{"formula": "SiO2 (amorphous, surface OH: 4.1 nm⁻²)", "case": "band of the O-H stretch of OH bonded to Si (2 modes per cell) at the reacting site before the step O-H* + Si2Cl6 → O-Si(SiCl3)Cl2* + HCl (SiCl3 = trichlorosilyl), lateral cell size 1.5 nm²", "xc": "r2SCAN+rVV10", "remark": "one small patch, and a learned potential made the glass", "bond length averaged over the stretching bonds [angstrom]": 0.959, "bond-projected interatomic force constant in Cartesian coordinates [eV/Å²]": 50.8}